Simulation summary

Calculations on the (100) surface of Pb3SSeTe (C2/m) (13.0 Å film) with optB86b-vdW yield an electron affinity of 3.92 eV. Calculations on the (100) surface of BaGaAl (P4/nmm) (4.4 Å film) with optB88-vdW yield an electron affinity of 2.73 eV. Calculations on a sheet of Mg3H4Si2O9 (P31m) (1 layer) with HSE12 (remark: doubtful) yield an electron affinity of 0.56 eV. Calculations on a NaAuC2(110) slab (P4/mmm, No. 123) (5.3 Å film) with HSEsol yield an electron affinity of 3.27 eV. With DFT-HSE06, we obtain for an orthorhombic perovskite LaYO3(001) slab (5.8 Å film) an electron affinity of 1.80 eV. With DFT-HSE06, we obtain for a (110) surface slab of Mg2Sc2MnS6 (about 10 Å thick (on the ordered crystal's own axes)) an electron affinity of 3.49 eV. With HSEsol, we obtain for a fergusonite GdNbO4(110) slab (9.6 Å film) an electron affinity of 1.31 eV. With PBEsol+D3, we obtain for a La2OS2(010) slab (Cmc21, No. 36) (15.3 Å film) an electron affinity of 2.58 eV. With DFT (LDA), we obtain for an Ag2GeS2Se(110) slab (Cmc21, No. 36) (12.0 Å film) an electron affinity of 4.78 eV. With LAK, we obtain for a nanosheet of MgS2C2O6F6 (R-3, No. 148) (1 layer) an electron affinity of 0.81 eV. With WC, we obtain for the (001) surface of SrSeO3 (P21/m) (6.2 Å film) an electron affinity of 0.50 eV. Calculations on a pyroxene-type BiGaO3(001) slab (5.0 Å film) with HISS yield an electron affinity of 2.18 eV. Calculations on a Sn2Ge3SeTe4(11-20) slab (R3m, No. 160) (8.7 Å film) with SCAN+rVV10 yield an electron affinity of 4.10 eV. With DFT-r2SCAN, we obtain for a (10-11) surface slab of SiO2 (about 14 Å thick) an electron affinity of 4.25 eV. With LAK, we obtain for the (001) surface of MgS2 (Pa-3) (6.1 Å film) an electron affinity of 2.92 eV. Calculations on a SiGe(010) slab (Cm, No. 8) (5.9 Å film, hydrogen-capped) with HSE06@PBE yield an electron affinity of 2.95 eV. With DFT-HSE06, we obtain for an In3Al2Sb5(100) slab (I-4m2, No. 119) (4.5 Å film) an electron affinity of 3.61 eV. With AM05, we obtain for an alpha-quartz GeO2(10-11) slab (3.4 Å film) an electron affinity of 5.89 eV. With OFR2, we obtain for a Sr2PdO4(010) slab (Pbam, No. 55) (4.9 Å film) an electron affinity of 2.60 eV. Calculations on the (11-20) surface of LuTeH (P-6m2) (9.6 Å film) with DFT-HSE06 yield an electron affinity of 3.12 eV. With DFT-r2SCAN, we obtain for a nanosheet of Hf2ZrS3Se3 (P31m, No. 157) (2 layers) (remark: doubtful) an electron affinity of 5.14 eV. With DFT-r2SCAN, we obtain for an Al3P2Sb(100) slab (Imm2, No. 44) (12.1 Å film) an electron affinity of 4.27 eV. Calculations on a nanosheet of gray As (R-3m, No. 166) (1 layer) with HSEsol yield an electron affinity of 3.65 eV. With WC, we obtain for a GaAlBAs3(010) slab (Cm, No. 8) (9.4 Å film) an electron affinity of 4.26 eV.